Li2SiS3 in Cc, #9 was studied in HSEsol+SOC, where its computed minimum direct band gap equals 4.142 eV.
K4IBrCl2F4 in Amm2, #38 was studied in DFT-LDA, where its hole conductivity effective mass (directional harmonic mean) equals 1.176 m0, its highest zone-center phonon frequency of the computed cell equals 383.0 1/cm and its ΔE_mix vs. I4mm K2BrClF2 and I4mm K2IClF2 equals -1.594 meV atom⁻¹.
Within r2SCAN meta-GGA, ordered In0.5Al0.5P0.5Sb0.5 in R3m, #160 (in the unit cell of InGaPSb) is found to have an average nearest-neighbor distance of 2.537 Å and an average Al-site bond length (4 nearest neighbors) of 2.565 Å.
Within PET-OMat-S (machine-learned potential), Al2TlIn2Sb5 in Imm2, #44 is found to have an enthalpy of formation of -0.07 eV atom⁻¹.
NiCuCa2Ge2 in P-4m2, #115 was studied in HISS, where its C33 equals 94.56 GPa, its C44 equals 35.40 GPa, its ν (Hill average) equals 0.237, its polycrystalline P-wave velocity equals 4.857 km/s, its vt (polycrystal) equals 2.851 km/s and its Debye temperature derived from elastic moduli equals 348.6 K.
Within DFT-LDA, ordered In0.25Al0.75As in P-43m, #215 (+1.6% uniaxial strain parallel to [001]) is found to have a computed minimum direct band gap of 1.073 eV.
MgCu2-type Co2La was studied in HSE06 hybrid DFT, where its softest optical mode frequency at q = 0 (negative if unstable) equals 89.42 1/cm.
VAlNaO4 in I-4, #82 was studied in r2SCAN+rVV10, where its highest spin moment of any atom equals 0.919 μ_B.
ScK2RbCl6 in R-3, #148 was studied in HSE06+BSE, where its binding energy of the first direct exciton equals 2.373 eV, its excitation energy of the lowest-lying bright excitonic state equals 3.902 eV and its n at 589 nm including e–h interaction equals 1.740.
Within GFN1-xTB (tight binding), Al3BP3As in Pmm2, #25 ((001) in-plane biaxial strain of -1%) is found to have a strain energy of 1.424 meV atom⁻¹ and an average in-plane stress (σxx + σyy)/2 (tensile > 0) of -1.226 GPa.
Within r2SCAN+rVV10, Pd4RuCo3Si4 in I-42m, #121 is found to have a net magnetic moment μ of 0.30 μ_B/atom.
Within HISS+SOC, stannite CdCu2SiTe4 in I-42m, #121 ((110) in-plane biaxial strain of +1%) is found to have a computed band gap of 1.35 eV.